Calculated properties

OsYbB2 in Pnma / DFT (r2SCAN) (remark: metallic, and in good metals electrons carry most of the heat) / Pugh's ductility index (B/G) 1.52 / longitudinal elastic wave velocity (vl) 5.48 km s⁻¹ / shear-wave speed cs 3.24 km s⁻¹ / average elastic wave velocity vm 3.59 km s⁻¹ / Debye temperature TD 467 K / minimum lattice contribution to the thermal conductivity 1.3 W/m-K
K2LiAlP2 in Ibam / DFT (r2SCAN) / Pugh's ductility index (B/G) 1.49 / longitudinal elastic wave velocity (vl) 5.32 km s⁻¹ / shear-wave speed cs 3.17 km s⁻¹ / average elastic wave velocity vm 3.51 km s⁻¹ / Debye temperature TD 367 K / minimum lattice contribution to the thermal conductivity 0.80 W/m-K
Ga6Pt4Sr in P-6m2 / DFT (r2SCAN) (remark: metallic, and in good metals electrons carry most of the heat) / Pugh's ductility index (B/G) 3.37 / longitudinal elastic wave velocity (vl) 4.06 km s⁻¹ / shear-wave speed cs 1.87 km s⁻¹ / average elastic wave velocity vm 2.11 km s⁻¹ / Debye temperature TD 242 K / minimum lattice contribution to the thermal conductivity 0.65 W/m-K
Al6Ga2Mn in P-62m / DFT (r2SCAN) (remark: metallic, and in good metals electrons carry most of the heat) / Pugh's ductility index (B/G) 2.55 / longitudinal elastic wave velocity (vl) 5.58 km s⁻¹ / shear-wave speed cs 2.83 km s⁻¹ / average elastic wave velocity vm 3.17 km s⁻¹ / Debye temperature TD 378 K / minimum lattice contribution to the thermal conductivity 1.0 W/m-K
RhNiSc2 in P4/mmm / DFT (r2SCAN) (remark: metallic, and in good metals electrons carry most of the heat) / Pugh's ductility index (B/G) 2.36 / longitudinal elastic wave velocity (vl) 5.64 km s⁻¹ / shear-wave speed cs 2.93 km s⁻¹ / average elastic wave velocity vm 3.28 km s⁻¹ / Debye temperature TD 387 K / minimum lattice contribution to the thermal conductivity 1.0 W/m-K
Cu2BaTe2 in Pnma / r²SCAN+rVV10 / Pugh's ductility index (B/G) 2.19 / longitudinal elastic wave velocity (vl) 3.61 km s⁻¹ / shear-wave speed cs 1.92 km s⁻¹ / average elastic wave velocity vm 2.15 km s⁻¹ / Debye temperature TD 218 K / minimum lattice contribution to the thermal conductivity 0.48 W/m-K
Al9Fe2Sr in P6/mmm / DFT (r2SCAN) (remark: metallic, and in good metals electrons carry most of the heat) / Pugh's ductility index (B/G) 1.57 / longitudinal elastic wave velocity (vl) 6.59 km s⁻¹ / shear-wave speed cs 3.87 km s⁻¹ / average elastic wave velocity vm 4.29 km s⁻¹ / Debye temperature TD 490 K / minimum lattice contribution to the thermal conductivity 1.2 W/m-K
Co5NiO12 in P-1 / r²SCAN+U+rVV10 / Pugh's ductility index (B/G) 1.75 / longitudinal elastic wave velocity (vl) 5.28 km s⁻¹ / shear-wave speed cs 3.01 km s⁻¹ / average elastic wave velocity vm 3.34 km s⁻¹ / Debye temperature TD 464 K / minimum lattice contribution to the thermal conductivity 1.4 W/m-K
SnSc4AsTe2 in P2/m / DFT (r2SCAN) (remark: metallic, and in good metals electrons carry most of the heat) / Pugh's ductility index (B/G) 1.60 / longitudinal elastic wave velocity (vl) 4.90 km s⁻¹ / shear-wave speed cs 2.86 km s⁻¹ / average elastic wave velocity vm 3.17 km s⁻¹ / Debye temperature TD 326 K / minimum lattice contribution to the thermal conductivity 0.70 W/m-K
PtPd3Ba4 in Pmm2 / DFT (r2SCAN) (remark: metallic, and in good metals electrons carry most of the heat) / Pugh's ductility index (B/G) 2.37 / longitudinal elastic wave velocity (vl) 2.80 km s⁻¹ / shear-wave speed cs 1.45 km s⁻¹ / average elastic wave velocity vm 1.63 km s⁻¹ / Debye temperature TD 155 K / minimum lattice contribution to the thermal conductivity 0.33 W/m-K
TaCa3O6 in R-3 / DFT (r2SCAN) (remark: metallic, and in good metals electrons carry most of the heat) / Pugh's ductility index (B/G) 2.80 / longitudinal elastic wave velocity (vl) 5.94 km s⁻¹ / shear-wave speed cs 2.92 km s⁻¹ / average elastic wave velocity vm 3.28 km s⁻¹ / Debye temperature TD 402 K / minimum lattice contribution to the thermal conductivity 1.1 W/m-K
VHfGe in I4/mmm / DFT (r2SCAN) (remark: metallic, and in good metals electrons carry most of the heat) / Pugh's ductility index (B/G) 1.59 / longitudinal elastic wave velocity (vl) 5.09 km s⁻¹ / shear-wave speed cs 2.98 km s⁻¹ / average elastic wave velocity vm 3.30 km s⁻¹ / Debye temperature TD 385 K / minimum lattice contribution to the thermal conductivity 0.94 W/m-K